DFT results

| Compound | Symmetry | System | Method | Result |
|---|---|---|---|---|
| SrRu2As2 | I4/mmm | - | optB88-vdW | average DOS within approximately ±0.2 eV of the Fermi level 0.375 states/eV per atom |
| 1T-TiSe$_{2}$ | - | - | LDA | average DOS within approximately ±0.2 eV of the Fermi level 0.321 states/eV per atom; Fermi-surface average of v$_{F}$ 4.525 10⁵ m/s |
| LaAgPb$_{5}$ | P4/mmm | (001) in-plane biaxial strain of +1.5% | r²SCAN | average DOS within approximately ±0.2 eV of the Fermi level 0.414 states/eV per atom |
| PtCu3 | Pm-3m | - | r²SCAN | average DOS within approximately ±0.2 eV of the Fermi level 0.413 states/eV per atom |